DFT results

Calculations on a (010)-cut slab of In5Ge (thickness ≈ 8 Å, Sn substituted for the outermost In) with DFT-LDA (remark: doubtful) yield an electronic density of states near the Fermi level (within about 0.2 eV) of 0.532 states/eV per atom.
Calculations on a neutral Hf vacancy (site 1 of 2) in Hf3Ta2NbC6 (P-1) (24-atom cell, from the pure elements) with r2SCAN meta-GGA yield a formation energy E_f of 6.61 eV.
With HSE06 hybrid DFT, we obtain for a substitutional sodium impurity at the silicon site (Na_{Si}) in orthorhombic platinum monosilicide (Pnma) (1 in every 16 substituted) a substitutional energy of 0.63 eV.
With DFT (PBEsol), we obtain for the (11-20) surface of SrSn2Ge2 (P-3m1) (9.6 Å film) an electronic density of states near the Fermi level (within about 0.2 eV) of 0.534 states/eV per atom.
With r2SCAN meta-GGA, we obtain for a neutral palladium-site vacancy (V_{Pd}) in cubic Ni4PdTi (F-43m) (supercell size: 24 atoms) an average outward displacement of the defect's nearest neighbors of -0.010 Å and a largest displacement magnitude among host-lattice atoms of 0.021 Å.
Calculations on paramontroseite VO2 (Pnma) with HSE06 hybrid DFT yield an electronic density of states near the Fermi level (within about 0.4 eV) of 0.003 states/eV per atom and a largest local magnetic moment (spin contribution) of 0.884 μB.
Calculations on a neutral tellurium-site vacancy (V_{Te}) (site 3 of 5) in trigonal Hg4Cd2STe5 (P3m1) (36-atom simulation cell, with respect to the elemental phases) with PET-OMat-S+D3(BJ) (machine-learned potential) yield a formation energy E_f of 2.27 eV.
Calculations on tetragonal Cd2GeSe4 (101) (I-42m) (d_slab = 15.7 Å) with HSE06 hybrid DFT yield an average nearest-neighbor distance ⟨d_NN⟩ of 2.431 Å, a geometric slab thickness excluding atomic radii of 14.66 Å and a minimum interatomic distance of 2.309 Å.
Calculations on orthorhombic AlZnLa (Imm2) with r2SCAN-L yield an electronic density of states near the Fermi level (within about 0.2 eV) of 0.510 states/eV per atom.
Calculations on a neutral cerium-site vacancy (V_{Ce}) in tetragonal Cr2CeCSi2 (P4/mmm) (24-atom simulation cell, with respect to the elemental phases) with PET-OMat-S (machine-learned potential) yield a formation energy E_f of 4.20 eV.
Calculations on a (10-10)-cut slab of ReBe2 (thickness t ≈ 11 Å) with MS-PBEl yield an electronic density of states near the Fermi level (within about 0.2 eV) of 0.446 states/eV per atom.
Calculations on orthorhombic Ni5PdFe6 (010) (Cmmm) (d_slab = 10.6 Å) with HSE06 hybrid DFT (remark: doubtful: the run may have ended in a false, metastable or unconverged electronic or spin state) yield a workfunction of 4.15 eV.
Calculations on a neutral potassium-site vacancy (V_{K}) in cubic RuLaK2O6 (Fm-3m) (30-atom simulation cell, with respect to the elemental phases) with optB86b-vdW (remark: doubtful: it includes the strain energy of another functional's geometry) yield a formation energy E_f of 4.13 eV.
Calculations on the (11-20) surface of Sr2CuO2Br (R-3m) (8.0 Å film) with r2SCAN+SOC (remark: doubtful: it includes the strain energy of another functional's geometry) yield a γ_surf of 0.69 J/m2.
With r2SCAN meta-GGA, we obtain for Au8CdInSb6 (Immm) an electronic density of states near the Fermi level (within about 0.4 eV) of 0.429 states/eV per atom and a ΔH_mix relative to Au4InSb3 (Cmmm) and Au4CdSb3 (Cmmm) of -1.086 meV atom⁻¹.
Calculations on monoclinic ScSb3S6 (P21/m) with DD-PBE0 yield a computed largest energy gap near the Fermi level of 1.255 eV and a computed highest occupied to lowest unoccupied eigenvalue gap of 1.255 eV.